First-principles data

1. AgTaO3/NaTaO3 heterostructure on a (001) LSAT substrate: a dielectric-dependent hybrid + spin-orbit coupling (remark: this method failed a lab check: barrier for electrons) electron barrier from the first layer into the second 0.310 eV
2. KPaN2 (space group R-3m), partner: Mg(0001): r2SCAN meta-GGA work of adhesion to Mg(0001) by r2SCAN 0.32 J/m², wetting ratio with Mg(0001) by r2SCAN 0.26, energy of the interface with Mg(0001) by r2SCAN 0.97 J/m²
3. P42/mnm RuO2(100) on P63/mmc MoTe2(0001): r2SCAN+rVV10 (remark: this method failed a lab check: work of separation) work of separation 0.400 J/m²
4. Fm-3m KF(100) on Pm-3m CsPbF3(100): r2SCAN+rVV10 work of separation 0.298 J/m², shortest distance across 2.61 Å, interface dipole -0.105 eV